Within scalar-relativistic r²SCAN, an isolated neutral Na–Cd atom pair (lowest electronic state found, spin-unrestricted) is found to have an expectation value of S² (0.2 Å apart) of 0.76, an expectation value of S² (0.25 Å apart) of 0.76, an expectation value of S² (0.3 Å apart) of 0.76, an expectation value of S² (0.35 Å apart) of 0.76, an expectation value of S² (0.4 Å apart) of 3.76 and an expectation value of S² (0.45 Å apart) of 3.76.
B2H6 adsorbed on non-crystalline SiO₂ with 4.1 surface OH groups per square nanometer (1.45 nm² cell) was studied in r²SCAN+rVV10 (remark: one patch of a glass that a learned potential made; the slab has a lower form), where its change in the cell's dipole moment on adsorption (positive if its positive end points outward) equals 0.05 e Å, its zero-point correction to the adsorption energy equals 0.03 eV and its harmonic entropy of adsorption (250 °C, 1 bar) equals -117 J/(mol K).